LDA (VWN) predicts that ZrPtNi$_4$ (space group F$\bar{4}$3m) (P = 2.5 GPa) has a calculated band gap of 0.0 eV.

DFT-HSE06 gives MgLaNO (space group Pmc2$_1$) a lowest optical phonon at the zone centre (negative if imaginary) of 88.93 cm⁻¹.

r²SCAN-L predicts that Mo$_3$B$_4$ (space group Immm) (keeping the Ta$_3$B$_4$ lattice) has a density of states within about 0.2 eV of the Fermi level of 0.532 states/eV per atom.

PET-MAD-S 1.6+D3(BJ) (machine-learned potential) gives Rb4HCl3 (space group Cmmm) (at 4 GPa) a volume of 28 Å³ per atom.